1. monoclinic ordered In₀.₅Ga₀.₅Al₂PBi₂ (Cm): r²SCAN minimum optical phonon frequency ω_min at the Γ point (imaginary modes negative) 40.50 cm-1
2. tetragonal Ac₂SeSBr₂ (P-4m2), +1.5% biaxial strain parallel to (001), zero out-of-plane strain: PBEsol minimum optical phonon frequency ω_min at the Γ point (imaginary modes negative) 51.76 cm-1, mean electronic dielectric constant ε∞ 5.127, isotropically averaged refractive index n(λ → ∞) 2.264, extraordinary minus ordinary refractive index -0.121
3. cubic Ca₆ZrSe₈ (Fm-3m): PBEsol minimum optical phonon frequency ω_min at the Γ point (imaginary modes negative) 73.20 cm-1
4. rhombohedral BaLaTe₂ (R-3m), +2% isotropic strain within the (0001) plane: SevenNet-0 (machine-learned potential) minimum optical phonon frequency ω_min at the Γ point (imaginary modes negative) 59.40 cm-1